Computed values

Compound & Symmetry & Method & L* & Redness (a*) & CIE 1976 b* coordinate & CIE 1976 a,b chroma \\
\hline
Pd$_{8}$GaSb$_{2}$ (palladium gallium antimonide) & C2/m & r2SCAN meta-GGA & 80 & 0.00 & 7 & 7 \\
ScRh$_{2}$PtB (scandium rhodium platinum boride) & P4/mmm & r2SCAN meta-GGA & 80 & -3 & 0.00 & 3 \\